Computed values

CaMg2Pt2 (P4/mmm)
functional: PBEsol
minimum eigenvalue of the electron-phonon resistivity tensor ρe-ph at 300 K: 7.26 μΩ-cm
electrical resistivity anisotropy ratio (max/min): 1.06